{"compound": "Zr2GaSb3", "space_group": "P-4m2", "method": "SCAN", "N(E) within ~0.2 eV of EF [states/eV per atom]": 0.352}
{"compound": "Cs2Ga2SeTe3", "space_group": "C2, #5", "method": "r²SCAN", "lowest optical-branch frequency at the BZ center (negative for an imaginary mode) [cm^-1]": 28.33, "average high-frequency dielectric constant": 5.936, "n_avg (long-wavelength limit, mean over directions)": 2.436}
{"compound": "K2Cd2OSe2", "space_group": "C2/m, #12", "system": "+1.5% biaxial strain parallel to (010)", "method": "GW (G0W0 from r2SCAN)", "calculated band gap Eg [eV]": 2.5}
{"compound": "Ta2Nb2CN", "space_group": "P3m1, #156", "system": "+2% biaxial strain parallel to (11-20)", "method": "PET-OMat-S (machine-learned potential)", "energy relative to the unstrained structure [meV/atom]": 14.70, "average in-plane stress (σxx + σyy)/2 (tensile > 0) [GPa]": 8.195}
{"compound": "Sn4TiS4Se6", "space_group": "P3m1, #156", "system": "+0.75% biaxial strain parallel to (0001)", "method": "SevenNet-l3i5+D3(BJ) (machine-learned potential)", "cell volume per atom [Å3/atom]": 24}
{"compound": "RbLiSeO4", "space_group": "F-43m, #216", "method": "MACE-MPA-0+D3(BJ) (machine-learned potential)", "shear modulus (VRH average) [GPa]": 9.39, "VRH-averaged elastic modulus E [GPa]": 26.07, "elastic stiffness constant C11 [GPa]": 42.16, "elastic stiffness constant C12 [GPa]": 36.83, "elastic stiffness constant C44 [GPa]": 20.26, "ν_VRH": 0.388}
{"compound": "BaSb2As2O11", "space_group": "R-3m, #166", "method": "GGA-PBEsol", "elastic stiffness constant C33 [GPa]": 102.5, "elastic stiffness constant C44 [GPa]": 37.35, "ν_VRH": 0.268, "polycrystalline longitudinal elastic wave velocity vl [km/s]": 5.421, "transverse elastic wave velocity in the polycrystal [km/s]": 3.054, "Debye characteristic temperature from elastic data [K]": 405.5}
{"compound": "TaIrNi", "space_group": "Imm2, #44", "method": "GGA-PBEsol", "ΔEf [eV/atom]": -0.4}